## SrCaHfSnO6 (I-4, No. 82)
PW91 results
remark: doubtful: it includes the strain energy of another functional's geometry
energy of mixing from Sr2HfSnO6 and Ca2HfSnO6 in the I4/m structure: 0.823 meV/atom